Simulation summary

At the r2SCAN meta-GGA level, Ag2OF2 (space group I-4m2, #119) shows a crystallographic density D_x of 6.26 g/cm^3, a formation energy ΔE_cp relative to the most competing phases of 175 meV/atom and a cohesive energy per atom of 2.83 eV per atom.